Computed values

We ran r2SCAN+rVV10 on amorphous B59H41 (ρ = 1.820 g/cm³) (remark: a learned potential made the glass; the glass is under strong stress) and found that its average Born dynamical charge of boron is 0.14 e and its average Born dynamical charge of hydrogen is -0.20 e.
When amorphous Al0.78Ca0.14Sr0.08O0.739N0.434 is calculated with r2SCAN with HSE06's shift (remark: a learned potential made the glass), the computed optical band gap (Tauc) is 4.208 eV and the n(633 nm) is 1.854.